Relaxed structures from a DFT study of these cases:
- N on Si's site with added H near the interface of SiO2 on Si0.75Ge0.25(001) strained to Si
- N on Si's site near the interface of SiO2 on Si0.75Ge0.25(001) strained to Si

They can include metastable forms and reference structures, such as a clean host or a free molecule. Learned potentials proposed many of the starting structures, and made any amorphous part.

A periodic cell (Ge20H6NO69Si112, charge -1), relaxed in HSE06:
208
Lattice="10.8886 0 0 0 10.8886 0 0.5327 0.1803 30.2467" pbc="T T T"
O 2.816 8.225 0.157
O 8.315 2.747 0.267
Si 4.415 4.142 0.65
Si 1.66 7.129 0.6
Si 3.936 9.345 0.636
Si 1.283 1.307 0.711
Si 7.249 1.594 0.773
Si 7.463 7.41 0.784
Si 9.157 9.134 0.764
Si 9.428 3.812 0.863
Si 2.822 5.449 1.846
Si 5.583 8.237 1.946
Si 2.822 0.065 1.972
Si 8.32 5.559 1.995
Si 0.106 8.23 1.975
Si 5.685 2.796 2.064
Si 8.296 10.883 2.097
Si 0.047 2.633 2.177
Si 4.21 1.437 3.322
Si 1.504 4.104 3.308
Si 4.206 6.811 3.259
Si 1.475 9.583 3.347
Si 6.997 4.182 3.408
Si 9.706 6.847 3.384
Si 6.852 9.589 3.403
Si 9.612 1.31 3.522
Si 2.88 2.802 4.701
Ge 5.534 5.487 4.746
Si 2.878 8.208 4.651
Si 8.301 8.238 4.701
Ge 5.511 0.064 4.783
Si 8.316 2.792 4.779
Ge 0.15 5.447 4.755
Ge 0.127 10.854 4.837
Ge 1.522 1.439 6.134
Ge 1.541 6.875 6.127
Ge 6.957 6.885 6.131
Si 4.161 9.539 6.131
Ge 6.929 1.453 6.175
Si 4.187 4.12 6.153
Si 9.668 4.1 6.169
Si 9.602 9.528 6.191
Si 0.137 2.774 7.54
Si 5.548 2.806 7.543
Si 2.879 5.495 7.539
Si 8.31 5.471 7.506
Si 5.567 8.248 7.51
Si 10.989 8.189 7.515
Si 2.844 10.913 7.509
Si 8.303 0.063 7.553
Si 4.185 1.417 8.844
Si 1.456 9.563 8.846
Si 9.639 1.465 8.92
Si 1.517 4.113 8.879
Si 6.952 4.139 8.886
Si 9.654 6.819 8.877
Si 4.231 6.886 8.883
Si 6.942 9.577 8.885
Ge 5.544 0.076 10.233
Si 2.889 2.783 10.24
Si 8.305 8.187 10.218
Si 2.852 8.259 10.203
Si 8.319 2.868 10.311
Ge 11.002 5.427 10.276
Ge 5.597 5.505 10.282
Ge 10.978 10.912 10.26
Ge 1.504 1.436 11.633
Ge 1.567 6.818 11.609
Si 9.599 9.522 11.623
Si 4.155 9.613 11.602
Ge 6.931 1.465 11.654
Si 4.234 4.113 11.65
Ge 6.97 6.897 11.732
Si 9.622 4.218 11.805
Si 11.08 8.213 12.915
Si 2.914 0.114 13.03
Si 10.97 2.72 13.032
Si 2.928 5.458 13.038
Si 5.517 8.324 12.962
Si 8.121 10.776 12.951
Si 5.619 2.882 13.087
Si 8.413 5.731 13.29
Si 9.574 1.182 14.188
Si 1.589 9.5 14.243
Si 1.487 4.114 14.322
Si 4.298 6.901 14.346
Si 4.244 1.5 14.415
Si 6.933 9.373 14.443
Si 7.044 4.2 14.499
Si 9.854 7.312 14.689
Si 10.657 10.316 15.382
Si 8.327 2.536 15.628
Si 2.803 8.103 15.693
N 9.729 8.818 15.718
Ge 5.514 10.857 15.729
Si 2.925 2.903 15.769
Ge 11.026 5.439 15.794
Ge 5.802 5.777 15.867
O 11.075 0.17 16.785
Si 10.04 3.497 16.849
O 2.099 1.999 16.891
Si 7.24 0.961 17.029
Si 4.158 4.514 17.036
Si 3.966 9.581 17.047
Si 1.782 6.498 17.122
Si 8.698 8.961 17.129
Si 0.564 1.663 17.317
O 8.19 10.524 17.365
Ge 7.021 7.249 17.575
O 2.992 5.511 17.659
H 3.023 10.478 17.768
O 4.986 3.752 18.222
H 9.629 3.834 18.225
O 6.852 1.84 18.377
O 1.032 7.153 18.416
O 9.68 8.666 18.429
Si 5.306 8.531 18.626
O 0.414 1.499 18.912
Si 6.296 3.229 19.012
O 7.462 4.362 19.095
O 9.597 6.15 19.234
Si 10.525 7.492 19.155
Si 7.979 5.892 19.379
O 5.878 9.813 19.504
O 4.631 7.531 19.754
Si 10.888 1.224 20.42
O 5.786 2.956 20.513
O 10.944 8.035 20.625
O 9.279 1.122 20.706
O 0.622 10.679 20.878
O 7.747 6.197 20.977
Si 5.582 10.348 21
O 4.562 0.703 21.082
O 0.575 2.473 21.242
O 3.203 2.915 21.226
Si 4.661 2.276 21.438
Si 4.508 7.617 21.363
Si 10.856 9.356 21.541
O 6.979 10.859 21.614
O 2.995 7.194 21.744
Si 8.548 0.199 21.828
O 1.543 4.872 21.773
O 4.895 9.127 21.824
O 9.286 9.65 21.834
Si 1.782 3.258 21.938
O 5.501 6.615 22.144
Si 6.991 6.057 22.393
Si 2.3 6.026 22.611
O 6.952 4.51 22.875
O 0.728 9.103 22.94
O 5.174 2.512 22.959
O 8.74 0.9 23.267
O 3.476 5.242 23.396
O 1.729 2.744 23.463
O 7.663 6.925 23.594
O 1.328 6.679 23.718
Si 6.169 3.451 23.815
H 2.151 3.242 24.165
Si 0.621 8.06 24.158
O 9.977 7.74 24.471
O 7.182 2.509 24.641
Si 8.1 1.184 24.709
O 5.322 4.289 24.913
Si 3.941 5.11 24.919
Si 8.546 7.202 24.919
O 7.211 10.786 25.168
O 1.303 8.678 25.469
O 2.75 4.248 25.608
O 4.117 6.567 25.569
O 9.332 1.472 25.717
O 8.716 5.809 25.742
O 7.917 8.34 25.899
O 5.42 8.862 25.993
H 2.822 10.605 26.072
Si 6.881 9.557 26.172
O 0.753 2.724 26.431
Si 2.111 9.451 26.631
Si 4.533 7.676 26.668
Si 10.142 2.254 26.866
Si 2.03 3.592 26.893
O 9.332 3.62 27.218
Si 8.961 5.202 27.22
O 3.196 8.386 27.241
O 3.12 2.642 27.605
O 5.289 4.187 27.671
O 6.93 10.204 27.665
O 5.377 6.868 27.8
O 1.073 9.978 27.758
O 1.629 4.8 27.871
O 10.182 6.038 27.91
O 5.379 1.481 27.984
O 10.318 1.192 28.08
O 7.596 5.403 28.054
Si 4.576 2.852 28.269
Si 6.018 5.481 28.348
Si 6.16 0.264 28.73
Si 0.565 5.568 28.806
Si 11.019 10.793 28.788
O 9.93 9.774 29.429
O 1.363 6.777 29.52
O 5.105 10.233 29.544
H 7.727 7.347 29.595
O 7.221 0.971 29.711
O 4.429 3.155 29.851
O 10.886 4.517 29.876
H 2.37 2.449 30.005
O 5.78 5.391 29.951
O 0.978 0.399 30.063

A periodic cell (Ge20H6NO69Si112, charge -1), relaxed in HSE06:
208
Lattice="10.8886 0 0 0 10.8886 0 0.5327 0.1803 30.2467" pbc="T T T"
O 2.853 8.186 0.157
O 8.355 2.711 0.265
Si 1.692 7.099 0.605
Si 3.966 9.311 0.642
Si 1.313 1.269 0.711
Si 4.447 4.129 0.66
Si 7.279 1.57 0.776
Si 7.502 7.373 0.78
Si 9.187 9.105 0.759
Si 9.47 3.774 0.858
Si 2.853 5.42 1.854
Si 5.623 8.199 1.944
Si 2.849 0.023 1.976
Si 8.36 5.518 1.987
Si 0.138 8.199 1.972
Si 5.72 2.771 2.065
Si 8.328 10.85 2.092
Si 0.086 2.598 2.178
Si 4.252 1.392 3.315
Si 1.55 4.059 3.311
Si 4.248 6.772 3.26
Si 7.042 4.143 3.408
Si 9.752 6.796 3.375
Si 1.51 9.538 3.353
Si 6.903 9.544 3.402
Si 9.652 1.27 3.515
Si 2.926 2.751 4.699
Ge 5.577 5.443 4.743
Si 2.919 8.162 4.652
Si 8.355 8.181 4.695
Si 8.358 2.747 4.776
Ge 0.196 5.399 4.752
Ge 0.162 10.812 4.835
Ge 5.554 10.904 4.775
Ge 1.569 1.385 6.128
Si 4.241 4.062 6.149
Ge 1.596 6.814 6.126
Ge 6.999 6.842 6.125
Si 4.208 9.49 6.126
Ge 6.982 1.393 6.167
Si 9.716 4.048 6.163
Si 9.671 9.453 6.187
Si 0.179 2.71 7.532
Si 5.606 2.748 7.537
Si 2.928 5.427 7.536
Si 8.37 5.438 7.487
Si 0.196 8.146 7.531
Si 5.595 8.184 7.51
Si 8.335 10.848 7.525
Si 2.898 10.864 7.503
Si 4.228 1.368 8.84
Si 9.7 1.324 8.861
Si 1.559 4.053 8.872
Si 7.018 4.095 8.853
Si 4.274 6.813 8.893
Si 9.709 6.795 8.857
Si 1.592 9.489 8.888
Si 6.955 9.514 8.892
Si 2.933 2.723 10.239
Si 8.376 2.734 10.188
Ge 0.18 5.413 10.237
Si 8.336 8.136 10.208
Ge 11.059 10.816 10.246
Ge 5.654 5.44 10.272
Si 2.985 8.188 10.303
Ge 5.534 10.883 10.253
Ge 1.609 1.305 11.625
Ge 6.905 1.471 11.575
Si 9.711 4.03 11.607
Si 4.272 4.069 11.641
Ge 1.571 6.813 11.648
Si 9.671 9.434 11.606
Ge 7.071 6.78 11.726
Si 4.33 9.506 11.789
Si 8.323 10.95 12.783
Si 0.269 2.755 12.92
Si 3.027 5.483 13.013
Si 10.905 7.983 13.008
Si 5.583 2.785 13.101
Si 8.451 5.348 13.068
Si 2.851 10.805 13.125
Si 5.879 8.282 13.171
Si 9.636 1.437 14.074
Si 1.653 4.068 14.285
Si 1.305 9.399 14.327
Si 4.248 1.347 14.422
Si 4.359 6.947 14.364
Si 7.001 4.12 14.486
Si 9.5 6.81 14.528
Si 7.364 9.758 14.53
Si 10.359 10.534 15.325
Ge 11.049 5.325 15.629
N 8.837 9.626 15.582
Si 8.313 2.538 15.666
Si 2.75 8.104 15.658
Si 2.974 2.801 15.769
Ge 5.601 10.848 15.837
Ge 5.802 5.762 15.881
O 10.875 0.252 16.761
O 2.042 1.951 16.847
Si 10.039 3.536 16.841
Si 4.134 4.489 17.028
Si 1.728 6.453 17.005
Si 3.912 9.573 17.021
Si 7.207 1.051 17.203
Si 8.485 9.203 17.229
Si 0.501 1.695 17.317
O 2.923 5.467 17.563
Ge 6.904 7.362 17.613
H 3.003 10.589 17.614
O 8.004 10.652 17.874
O 9.783 8.707 18.091
H 9.609 3.959 18.192
O 4.886 3.869 18.334
O 1 7.103 18.315
O 6.78 2.026 18.442
Si 5.165 8.568 18.682
O 0.417 1.497 18.914
Si 10.511 7.571 18.994
Si 6.22 3.386 19.096
O 7.386 4.514 19.136
O 9.519 6.295 19.186
Si 7.916 6.038 19.391
O 5.71 9.879 19.53
O 4.534 7.575 19.836
Si 10.865 1.296 20.427
O 10.923 8.198 20.428
O 5.743 3.078 20.599
O 9.255 1.183 20.708
O 0.614 10.78 20.944
O 7.718 6.328 20.996
Si 5.521 10.414 21.037
O 4.531 0.789 21.149
O 0.525 2.584 21.205
O 3.161 2.982 21.284
Si 4.471 7.682 21.447
Si 4.623 2.361 21.502
Si 10.833 9.409 21.48
O 6.955 10.9 21.582
Si 8.522 0.234 21.807
O 1.51 4.952 21.793
O 9.26 9.683 21.777
O 2.967 7.267 21.86
O 4.866 9.195 21.892
Si 1.724 3.334 21.95
O 5.483 6.682 22.208
Si 6.982 6.128 22.418
Si 2.28 6.061 22.675
O 6.96 4.568 22.873
O 0.695 9.041 22.854
O 5.145 2.584 23.021
O 8.718 0.897 23.265
O 3.458 5.241 23.419
O 1.613 2.812 23.47
O 7.679 6.971 23.619
Si 6.189 3.513 23.832
O 1.308 6.683 23.801
H 2.108 3.246 24.167
Si 0.619 8.099 24.152
O 9.982 7.815 24.524
O 7.202 2.547 24.631
Si 8.091 1.201 24.708
O 5.367 4.369 24.934
Si 3.946 5.118 24.939
Si 8.559 7.24 24.947
O 7.186 10.812 25.176
O 1.347 8.801 25.394
O 2.791 4.202 25.617
O 4.076 6.581 25.585
O 9.328 1.475 25.715
O 8.746 5.839 25.752
O 7.909 8.363 25.925
O 5.41 8.869 26.002
H 2.87 10.667 26.128
Si 6.867 9.575 26.178
O 0.759 2.707 26.437
Si 2.128 9.502 26.619
Si 4.516 7.687 26.677
Si 10.141 2.253 26.866
Si 2.036 3.576 26.897
O 9.339 3.627 27.21
Si 8.966 5.208 27.225
O 3.179 8.407 27.237
O 3.109 2.631 27.643
O 5.27 4.184 27.678
O 1.06 9.993 27.732
O 6.93 10.211 27.671
O 1.626 4.81 27.837
O 5.358 6.867 27.805
O 10.174 6.034 27.95
O 5.378 1.476 27.995
O 7.583 5.399 28.03
O 10.303 1.192 28.086
Si 4.573 2.845 28.286
Si 6.009 5.479 28.344
Si 6.163 0.261 28.741
Si 0.578 5.552 28.81
Si 11.017 10.792 28.782
O 9.944 9.758 29.425
O 1.387 6.749 29.529
H 7.77 7.307 29.592
O 5.119 10.219 29.554
O 7.232 0.962 29.715
O 4.45 3.141 29.87
O 10.93 4.473 29.869
H 2.416 2.408 30.014
O 5.795 5.383 29.95
O 0.988 0.387 30.053

A periodic cell (Ge20H6NO69Si112, net moment 1 μB), relaxed in HSE06:
208
Lattice="10.8886 0 0 0 10.8886 0 0.5327 0.1803 30.2467" pbc="T T T"
O 2.82 8.226 0.16
O 8.32 2.751 0.268
Si 4.416 4.144 0.645
Si 1.663 7.131 0.594
Si 3.94 9.347 0.633
Si 1.285 1.306 0.707
Si 7.253 1.596 0.766
Si 7.465 7.411 0.779
Si 9.158 9.135 0.759
Si 9.435 3.814 0.857
Si 2.824 5.451 1.842
Si 5.587 8.238 1.943
Si 2.826 0.067 1.969
Si 8.324 5.561 1.99
Si 0.108 8.232 1.968
Si 5.689 2.798 2.058
Si 8.299 10.885 2.091
Si 0.052 2.636 2.174
Si 4.214 1.439 3.316
Si 1.509 4.107 3.304
Si 4.209 6.812 3.254
Si 1.478 9.584 3.341
Si 7.001 4.183 3.401
Si 9.71 6.85 3.379
Si 6.857 9.591 3.397
Si 9.616 1.312 3.515
Si 2.881 8.209 4.645
Si 2.885 2.805 4.695
Ge 0.154 5.449 4.748
Ge 5.537 5.487 4.738
Si 8.307 8.242 4.697
Ge 5.515 0.066 4.776
Si 8.32 2.794 4.772
Ge 0.13 10.855 4.83
Ge 1.526 1.44 6.124
Si 4.192 4.121 6.148
Ge 1.545 6.876 6.12
Ge 6.96 6.887 6.121
Si 4.165 9.54 6.122
Ge 6.933 1.454 6.166
Si 9.672 4.101 6.161
Si 9.609 9.532 6.189
Si 8.306 0.068 7.548
Si 0.142 2.775 7.53
Si 5.553 2.805 7.536
Si 2.881 5.495 7.532
Si 8.314 5.476 7.493
Si 5.568 8.247 7.499
Si 10.997 8.191 7.51
Si 2.848 10.915 7.497
Si 4.184 1.417 8.836
Si 1.468 9.565 8.841
Si 9.644 1.47 8.913
Si 1.521 4.111 8.872
Si 6.955 4.146 8.872
Si 9.659 6.821 8.866
Si 4.234 6.887 8.875
Si 6.941 9.577 8.873
Ge 5.539 0.068 10.223
Si 2.891 2.78 10.235
Si 8.305 8.188 10.202
Si 2.859 8.256 10.2
Ge 10.989 10.917 10.247
Si 8.328 2.885 10.298
Ge 11.007 5.43 10.263
Ge 5.593 5.499 10.273
Ge 1.513 1.431 11.631
Ge 6.91 1.495 11.615
Si 4.233 4.11 11.648
Ge 1.573 6.814 11.599
Si 9.619 9.506 11.597
Si 4.157 9.613 11.608
Ge 6.99 6.877 11.712
Si 9.635 4.223 11.799
Si 11.083 8.199 12.908
Si 5.496 8.252 12.941
Si 8.192 10.854 12.877
Si 2.901 0.1 13.042
Si 10.99 2.734 13.023
Si 2.928 5.455 13.035
Si 5.617 2.882 13.089
Si 8.407 5.714 13.286
Si 9.588 1.224 14.19
Si 1.489 4.121 14.329
Si 1.565 9.489 14.253
Si 6.756 9.643 14.27
Si 4.225 1.51 14.407
Si 4.282 6.88 14.373
Si 7.032 4.198 14.506
Si 9.855 7.283 14.675
Si 10.607 10.309 15.355
Si 8.319 2.545 15.637
N 9.603 8.825 15.646
Si 2.784 8.094 15.701
Si 2.903 2.892 15.777
Ge 11.026 5.425 15.811
Ge 5.455 10.919 15.823
Ge 5.786 5.757 15.887
O 11.017 0.141 16.77
O 2.072 1.949 16.857
Si 10.037 3.484 16.867
Si 7.253 0.975 17.055
Si 4.147 4.486 17.055
Si 1.782 6.482 17.142
Si 8.687 8.953 17.138
Si 3.928 9.56 17.079
Si 0.541 1.627 17.313
O 8.169 10.512 17.354
Ge 6.996 7.251 17.588
O 2.99 5.494 17.672
H 2.984 10.467 17.782
O 4.985 3.719 18.224
H 9.626 3.824 18.242
O 6.873 1.843 18.4
O 1.04 7.142 18.432
O 9.71 8.657 18.386
Si 5.29 8.531 18.653
O 0.406 1.456 18.901
Si 6.3 3.229 19.032
O 7.455 4.374 19.079
O 9.588 6.16 19.225
Si 10.53 7.491 19.162
Si 7.975 5.896 19.385
O 5.863 9.824 19.503
O 4.629 7.526 19.772
Si 10.893 1.222 20.425
O 5.796 2.967 20.529
O 10.932 8.05 20.622
O 9.285 1.125 20.709
O 0.63 10.683 20.894
O 7.727 6.21 20.968
Si 5.581 10.359 21.009
O 4.566 0.718 21.083
O 0.588 2.491 21.204
O 3.211 2.932 21.224
Si 4.503 7.623 21.387
Si 4.663 2.289 21.454
Si 10.859 9.363 21.558
O 6.985 10.862 21.602
Si 8.551 0.207 21.837
O 1.544 4.886 21.766
O 2.99 7.205 21.758
O 4.893 9.138 21.827
O 9.289 9.658 21.843
Si 1.784 3.272 21.929
O 5.501 6.625 22.161
Si 6.991 6.063 22.402
Si 2.297 6.029 22.622
O 6.956 4.513 22.869
O 0.736 9.096 22.946
O 5.176 2.52 22.971
O 8.735 0.915 23.27
O 1.715 2.746 23.447
O 3.476 5.241 23.395
O 7.678 6.929 23.589
O 1.325 6.675 23.73
Si 6.176 3.462 23.825
H 2.134 3.232 24.16
Si 0.626 8.06 24.173
O 9.98 7.748 24.48
O 7.185 2.519 24.65
Si 8.098 1.19 24.718
O 5.331 4.311 24.913
Si 3.939 5.113 24.923
Si 8.55 7.207 24.925
O 7.206 10.789 25.163
O 1.311 8.681 25.478
O 2.756 4.234 25.601
O 4.1 6.571 25.573
O 9.33 1.468 25.725
O 8.715 5.812 25.744
O 7.915 8.345 25.898
O 5.418 8.861 25.986
H 2.825 10.614 26.078
Si 6.876 9.56 26.168
O 0.753 2.722 26.428
Si 2.118 9.459 26.639
Si 4.531 7.68 26.668
Si 10.143 2.256 26.869
Si 2.03 3.59 26.89
O 9.334 3.622 27.219
Si 8.961 5.203 27.222
O 3.202 8.395 27.252
O 3.115 2.643 27.612
O 5.284 4.19 27.672
O 6.926 10.206 27.661
O 5.38 6.87 27.796
O 1.078 9.984 27.765
O 1.628 4.806 27.86
O 10.179 6.041 27.915
O 5.379 1.484 27.984
O 10.321 1.198 28.088
O 7.595 5.401 28.056
Si 4.573 2.854 28.27
Si 6.017 5.482 28.345
Si 6.161 0.267 28.726
Si 0.568 5.571 28.8
Si 11.019 10.796 28.79
O 9.928 9.774 29.426
O 1.367 6.778 29.517
O 5.11 10.237 29.547
H 7.727 7.347 29.591
O 7.225 0.973 29.708
O 4.428 3.154 29.854
O 10.898 4.519 29.877
O 5.778 5.396 29.95
H 2.37 2.444 29.997
O 0.97 0.394 30.076

A periodic cell (Ge20H7NO69Si112, charge -2), relaxed in r2SCAN:
209
Lattice="10.8886 0 0 0 10.8886 0 0.5327 0.1803 30.2467" pbc="T T T"
O 2.819 8.225 0.117
O 8.336 2.732 0.226
Si 1.664 7.136 0.594
Si 3.938 9.342 0.617
Si 1.296 1.325 0.722
Si 4.425 4.128 0.664
Si 9.156 9.124 0.744
Si 7.267 1.595 0.776
Si 9.44 3.799 0.846
Si 7.469 7.406 0.755
Si 2.819 5.437 1.828
Si 5.584 8.228 1.914
Si 2.838 0.062 1.954
Si 8.33 5.545 1.959
Si 0.106 8.231 1.96
Si 5.705 2.791 2.067
Si 8.306 10.867 2.086
Si 0.049 2.634 2.178
Si 4.214 6.8 3.237
Si 4.226 1.421 3.31
Si 1.515 4.09 3.299
Si 1.489 9.575 3.33
Si 7.024 4.173 3.398
Si 9.716 6.824 3.357
Si 6.86 9.565 3.382
Si 9.621 1.294 3.514
Si 2.883 8.188 4.628
Si 2.888 2.778 4.677
Ge 0.147 5.42 4.735
Ge 5.541 5.469 4.722
Si 8.305 8.203 4.662
Ge 5.515 0.031 4.763
Si 8.323 2.772 4.768
Ge 0.139 10.835 4.823
Ge 1.539 1.417 6.124
Si 4.195 4.093 6.123
Ge 1.543 6.848 6.098
Ge 6.961 6.869 6.11
Si 4.164 9.512 6.115
Si 9.613 9.478 6.145
Ge 6.936 1.421 6.151
Si 9.676 4.071 6.161
Si 0.138 2.735 7.529
Si 5.546 2.768 7.511
Si 8.312 5.447 7.484
Si 2.876 5.456 7.501
Si 5.558 8.212 7.49
Si 10.997 8.158 7.487
Si 2.855 10.885 7.5
Si 8.299 10.878 7.497
Si 4.201 1.385 8.845
Si 6.962 4.092 8.839
Si 1.475 9.517 8.83
Si 9.65 1.353 8.853
Si 1.528 4.081 8.859
Si 4.223 6.834 8.857
Si 9.661 6.795 8.857
Si 6.937 9.538 8.866
Si 2.891 2.745 10.236
Si 8.313 2.735 10.197
Ge 5.587 5.443 10.238
Ge 11.021 5.412 10.245
Si 2.861 8.207 10.195
Si 8.301 8.156 10.204
Ge 5.551 10.923 10.244
Ge 10.985 10.839 10.253
Ge 1.525 1.367 11.618
Si 9.644 4.039 11.618
Si 4.237 4.079 11.649
Ge 1.542 6.829 11.622
Si 9.603 9.461 11.634
Si 4.168 9.555 11.607
Ge 6.939 1.436 11.665
Ge 6.967 6.821 11.674
Si 11.029 2.717 12.981
Si 8.352 5.392 13.024
Si 2.951 5.469 13.016
Si 10.93 8.057 12.986
Si 5.573 8.285 12.952
Si 8.205 10.805 12.973
Si 2.872 10.901 13.045
Si 5.567 2.802 13.117
Si 9.614 1.297 14.213
Si 1.441 9.461 14.246
Si 1.576 4.069 14.297
Si 4.302 6.926 14.344
Si 9.553 6.771 14.425
Si 6.98 9.412 14.403
Si 4.22 1.398 14.466
Si 6.993 4.146 14.503
H 9.473 8.621 15.44
Si 10.747 10.597 15.503
Si 8.337 2.577 15.698
Ge 11.041 5.372 15.692
Si 2.772 8.156 15.655
Si 3.034 2.96 15.796
Ge 5.579 10.841 15.797
Ge 5.873 5.876 15.869
N 9.686 9.39 16.1
O 0.481 0.427 16.824
Si 10.054 3.575 16.907
Si 4.18 4.669 17.027
Si 1.702 6.577 17.035
Si 3.949 9.589 17.046
O 2.229 2.329 17.114
Si 7.195 1.09 17.155
Si 0.697 1.897 17.457
Si 8.709 9.269 17.475
O 2.93 5.606 17.579
Ge 7.078 7.412 17.598
H 3.034 10.542 17.736
O 8.111 10.767 17.813
O 4.891 3.997 18.34
H 9.609 3.992 18.252
O 0.955 7.25 18.339
O 6.692 2.037 18.404
Si 5.272 8.554 18.642
O 9.663 8.848 18.756
O 0.513 1.63 19.04
Si 6.203 3.421 19.08
O 7.412 4.51 19.161
Si 10.545 7.569 19.242
O 9.597 6.243 19.293
Si 7.967 6.034 19.415
O 5.801 9.861 19.521
O 4.625 7.536 19.781
Si 10.913 1.242 20.499
O 5.727 3.098 20.586
O 9.295 1.084 20.708
O 11.082 8.012 20.718
O 0.668 10.69 20.924
O 7.745 6.339 21.021
Si 5.573 10.367 21.033
O 4.609 0.762 21.152
O 3.158 2.902 21.309
O 0.516 2.456 21.426
Si 4.489 7.632 21.389
Si 4.65 2.338 21.505
Si 10.928 9.358 21.602
O 7.008 10.797 21.63
Si 8.574 0.163 21.84
O 1.516 4.872 21.839
O 2.977 7.198 21.771
O 4.864 9.149 21.851
O 9.347 9.628 21.883
Si 1.754 3.26 22.046
O 5.474 6.63 22.186
Si 6.984 6.119 22.423
Si 2.3 6.027 22.652
O 6.999 4.556 22.874
O 5.18 2.576 23.024
O 0.791 9.135 23.017
O 8.753 0.907 23.264
O 3.492 5.238 23.416
O 1.741 2.779 23.583
O 7.62 6.988 23.643
Si 6.219 3.511 23.838
O 1.351 6.681 23.78
Si 0.639 8.063 24.21
H 2.23 3.268 24.251
O 9.98 7.745 24.452
O 7.232 2.551 24.649
Si 8.127 1.204 24.711
O 5.399 4.383 24.935
Si 3.981 5.144 24.94
Si 8.552 7.228 24.941
O 7.222 10.812 25.169
O 2.824 4.247 25.643
O 4.106 6.615 25.573
O 1.284 8.644 25.557
O 9.369 1.47 25.714
O 8.714 5.82 25.741
O 7.963 8.373 25.938
O 5.452 8.879 25.993
H 2.821 10.597 26.034
Si 6.909 9.582 26.184
O 0.774 2.748 26.434
Si 4.558 7.705 26.683
Si 2.13 9.466 26.661
Si 10.165 2.266 26.869
Si 2.057 3.601 26.911
O 9.336 3.624 27.204
Si 8.966 5.206 27.22
O 3.236 8.427 27.277
O 3.122 2.626 27.629
O 5.272 4.199 27.67
O 6.965 10.22 27.674
O 5.403 6.879 27.801
O 1.119 10.028 27.788
O 1.657 4.829 27.865
O 10.191 6.045 27.899
O 5.403 1.486 27.955
O 10.333 1.216 28.092
O 7.6 5.388 28.054
Si 4.588 2.846 28.275
Si 6.022 5.481 28.356
Si 6.168 0.271 28.73
Si 0.575 5.577 28.803
Si 11.028 10.815 28.809
O 9.933 9.778 29.403
O 1.356 6.799 29.507
O 5.096 10.233 29.511
H 7.731 7.342 29.564
O 7.222 0.977 29.714
O 10.903 4.498 29.849
O 4.463 3.126 29.86
H 2.354 2.463 29.992
O 5.784 5.386 29.956
O 0.962 0.411 30.099
